Calculated properties

When trigonal Ga3PAsSb (P3m1) is calculated with r²SCAN+D3(BJ) (remark: doubtful: it includes the strain energy of another functional's geometry), the heat of formation is -0.3 eV per atom.

When MnFeCo6Pt2Ni6 (I-42m) is calculated with DFT-PBEsol, the heat of formation is 0.0 eV per atom.

When HfTi2N3 (P-3m1) is calculated with DFT-PBEsol, the heat of formation is -1.9 eV per atom.

We ran PBE+D3(BJ) on InAlTe2 (P-6m2) and found that its heat of formation is -0.3 eV per atom.